Calculated properties

r²SCAN with spin-orbit coupling predicts that tetragonal K2Mg2BiSb (P4/nmm, No. 129) has a VBM spin splitting (r2SCAN) of 0.000 meV, a Rashba parameter at the VBM (r2SCAN) of 0.00 eV Å, a CBM spin splitting (r2SCAN) of 0.000 meV, a Rashba parameter at the conduction band minimum (r2SCAN) of 0.00 eV Å and a valley splitting Δv of the valence band edge at the r²SCAN level of 0.000 meV.
r²SCAN+U predicts that triclinic MgFe2F7 (P1, No. 1) (remark: the magnetic order is undecided) has a maximum on-site magnetic moment of 4.02 Bohr magnetons, a saturation magnetization of 0.00 T and an energy advantage of parallel spin alignment over the best alternative arrangement of -25 meV per magnetic atom.
r²SCAN gives L21 Co2NbAl a formation energy per atom of -0.46 eV/atom.
r²SCAN predicts that LiAl3Sb2Te2 (F-43m) has a net spin moment of 0.00 μ_B/atom.